We ran r2SCAN meta-GGA on cubic ordered Zr₀.₅Ti₀.₅Co₂ (3 3 1) (space group F-43m) and found that its specific surface energy is 2.5 J/m². When tetragonal Ba₂TaO₄ (1 0 0) (space group I4/mmm) is calculated with r2SCAN meta-GGA, the specific surface energy is 1.0 J/m². When orthorhombic La₃AlO₆ (1 2 0) (space group Pnma) is calculated with r2SCAN meta-GGA, the specific surface energy is 1.0 J/m². When the (0001) surface of KLiMg11O10F4 (space group P-3m1) is calculated with r2SCAN meta-GGA, the specific surface energy is 0.4 J/m². When rhombohedral InGaO₃ (0001) (space group R-3) is calculated with r2SCAN meta-GGA, the specific surface energy is 1.2 J/m². We ran DFT (PBEsol) on the (100) surface of MnNb2O3 (space group P4/mmm) and found that its specific surface energy is 1.4 J/m². When trigonal TlCu₁₄In₇Ga₆O₂₈ (10-10) (space group P-3) is calculated with r2SCAN meta-GGA, the specific surface energy is 0.8 J/m². We ran r2SCAN+rVV10 on tetragonal AgCdBeAlS₄ (1 0 2) (space group I-4) and found that its specific surface energy is 0.7 J/m².